* MnS2 [P-3m1, #164], +2.4% biaxial strain in the (0001) plane: HSE06 N(E) within ~0.2 eV of EF 0.118 states/eV per atom, spin polarization P close to the Fermi level 99.36 %, maximum local spin moment 3.515 Bohr magnetons; vs observed: unstrained MnS2 (pyrite, Pa-3): ordered moment = 5 μB (for Mn)